DFT results

(101̄0)-oriented β-sodium azide surface, 8.4 Å thick film / r2SCAN meta-GGA / calculated Eg: 2.25 eV
PdCo2NiGe2 (space group P3m1), (11-20) surface, 4.0 Å film / r2SCAN meta-GGA / calculated Eg: 0.00 eV
(100)-oriented TiPd₃ surface (space group #139), 7.7 Å thick film / DFT (PBEsol) / calculated Eg: 0.00 eV
Cs₃Rb₂I₅, thin (100)-oriented layer, thickness ≈ 8 Å, indexed as {211} in the underlying cubic cell / sX-LDA / calculated Eg: 3.18 eV